Formula; Space group; System; Theory; Remark; Result
wurtzite GaN; P6_3mc, #186; In-vacancy pair (In_Ga–V_Ga), overall spin moment 2 μB when the defect charge is -1, 1 μB when it is -2, metastable arrangement when it is -2; DD-r2SCAN; such barriers missed their lab check, and real ones can be far lower; "Marcus capture barrier (electron capture at charge -1) 0.35 eV; Marcus capture barrier (hole capture at charge -2) 0.99 eV"
diamond cubic Si; Fd-3m, #227; Bi-Cl pair (Bi_Si–Cl_i), total magnetization (μB): 1 for q = +1, 0 for q = 0; HSE06; "it has rearranged away from the named sites; one charge is never the lowest (negative U); the pair isn't bound at some charges; such barriers missed their lab check, and real ones can be far lower"; "Marcus capture barrier (electron capture at charge +1) 0.59 eV; Marcus capture barrier (hole capture at charge 0) 0.20 eV"
alpha-quartz SiO2; P3_221, #154; C-Ge pair (C_Si–Ge_Si), total magnetization (μB): 1 for q = +1, 0 for q = 0; r²SCAN; "other motions may carry the capture; one vibration describes it poorly; from an extrapolated curve; such barriers missed their lab check, and real ones can be far lower"; Marcus capture barrier (electron capture at charge +1) 2.27 eV
zinc-blende GaAs; F-43m, #216; S-H pair (S_As–H_i), overall spin moment 0 μB when the defect charge is +2, 1 μB when it is +1, metastable arrangement when it is +2; DD-r2SCAN; "one charge is never the lowest (negative U); the pair isn't bound at some charges; the carrier changes its orbital on the way; such barriers missed their lab check, and real ones can be far lower"; "Marcus capture barrier (electron capture at charge +2) 0.01 eV; classical capture barrier from the configuration-coordinate curves (hole capture at charge +1) 0.04 eV; Marcus capture barrier (hole capture at charge +1) 0.02 eV"